{"compound": "FeNi₂W", "space_group": "P4/mmm", "method": "GAM", "E_form [eV per atom]": 0.2}
{"compound": "CuRuAl₂", "space_group": "P4/mmm", "system": "4 + 4 superlattice", "method": "PBEsol", "E_form [eV per atom]": -0.4}